Crystal & Symmetry & System & Method & Remark & Result \\
\hline
BaIn$_{4}$ & I4/mmm & neutral In$_{\mathrm{i}}$, supercell of 25 atoms, under barium-rich conditions & r2SCAN meta-GGA & doubtful: it includes the strain energy of another functional's geometry & formation energy 3.6 eV \\
LaP$_{2}$Ru$_{2}$ & I4/mmm & - & PW91 & - & density of states within about 0.2 eV of the Fermi level 0.498 states/eV per atom \\